Simulation summary

[DFT (r2SCAN)] orthorhombic Mg6PtAu2 (space group Immm): absorption of a small sphere in water (400 to 700 nm) = 17 μm²/μm³, absorption of a small sphere in water (700 to 1350 nm) = 3.2 μm²/μm³
[DFT (r2SCAN)] LiPdAu2O4 (space group C2/m): absorption of a small sphere in water (400 to 700 nm) = 14 μm²/μm³, absorption of a small sphere in water (700 to 1350 nm) = 11 μm²/μm³
[DFT (r2SCAN)] rhombohedral LaY2ScIn4 (space group R-3m): absorption of a small sphere in water (400 to 700 nm) = 16 μm²/μm³, absorption of a small sphere in water (700 to 1350 nm) = 4.0 μm²/μm³
[DFT (r2SCAN)] BaNiIn4 (space group Cmcm): absorption of a small sphere in water (400 to 700 nm) = 17 μm²/μm³, absorption of a small sphere in water (700 to 1350 nm) = 3.9 μm²/μm³
[DFT (r2SCAN)] ScAu4Zn2Al (space group R-3m): absorption of a small sphere in water (400 to 700 nm) = 17 μm²/μm³, absorption of a small sphere in water (700 to 1350 nm) = 3.1 μm²/μm³
[r2SCAN+rVV10] monoclinic Ag2TaBr8 (space group P2/m): absorption of a small sphere in water (400 to 700 nm) = 13 μm²/μm³, absorption of a small sphere in water (700 to 1350 nm) = 5.7 μm²/μm³
[DFT (r2SCAN)] MgGa2Al6 (space group C2/m): absorption of a small sphere in water (400 to 700 nm) = 2.8 μm²/μm³, absorption of a small sphere in water (700 to 1350 nm) = 0.97 μm²/μm³
[DFT (r2SCAN)] tetragonal ScPd5Se (space group P4/mmm): absorption of a small sphere in water (400 to 700 nm) = 15 μm²/μm³, absorption of a small sphere in water (700 to 1350 nm) = 3.2 μm²/μm³
[DFT (r2SCAN)] monoclinic WMo (space group Cm): absorption of a small sphere in water (400 to 700 nm) = 9.4 μm²/μm³, absorption of a small sphere in water (700 to 1350 nm) = 5.1 μm²/μm³
[DFT (r2SCAN)] LuRu4B4 (space group I41/acd): absorption of a small sphere in water (400 to 700 nm) = 11 μm²/μm³, absorption of a small sphere in water (700 to 1350 nm) = 3.4 μm²/μm³
[DFT (r2SCAN)] tetragonal Y2NiRh3Ga4 (space group P-4m2): absorption of a small sphere in water (400 to 700 nm) = 20 μm²/μm³, absorption of a small sphere in water (700 to 1350 nm) = 5.2 μm²/μm³
[DFT (r2SCAN)] monoclinic Sr2Pd2In (space group C2/c): absorption of a small sphere in water (400 to 700 nm) = 31 μm²/μm³, absorption of a small sphere in water (700 to 1350 nm) = 5.2 μm²/μm³